r2SCAN+rVV10 predicts that Lu3InN4 (C2/c, #15) has an effective mass of electrons of 0.32 m0.